Computed values

Compound & Space group & Theory & Calculated smallest direct gap [eV] \\
\hline
NbVO$_{5}$ & P2$_{1}$/c, no. 14 & HSE & 3.51 \\
TlCl3 & R-3c & HSE & 1.98 \\
Be(OH)2 & C2 & HSE & 7.15 \\
CuZn$_{2}$ScS$_{4}$ & P3m1, no. 156 & r²SCAN & 1.68 \\
PbLaO$_{2}$Br & Cmcm, no. 63 & HSE & 4.54 \\
Na3RhCl6 & P-31c, no. 163 & HSE & 3.64 \\
Li$_{2}$SnSe$_{3}$ & Cc, no. 9 & HSE & 2.20 \\
Cd$_{4}$Te$_{3}$Se & Pmm2, no. 25 & HSE & 1.39 \\
Na$_{2}$MgZnH$_{6}$ & R$\bar{3}$, no. 148 & HSE & 2.57 \\
ScInF6 & P312, No. 149 & r2SCAN+rVV10 & 6.28 \\
LiAsClF5 & P1 & HSE & 5.40 \\
K$_{2}$TeS$_{2}$ & Cmc2$_{1}$, no. 36 & HSE & 1.89 \\